DFT results

formula & case & theory & remark & ¹⁷O quadrupole coupling C_Q (eQV_zz/h) [MHz] \\
\hline
InGaZnO$_4$ in the amorphous phase & O atom (bonded to 1 Ga and 2 Zn; 2.89 Å from the defect) at an O vacancy (charge 0; the missing O was bonded to 1 In and 3 Zn; nearest metals Zn at 1.6 Å, Zn at 1.8 Å, In at 1.9 Å, Zn at 2.5 Å and Ga at 3.3 Å) & LAK on r²SCAN geometries & such values missed their lab check; a learned potential made the glass & 5.12 \\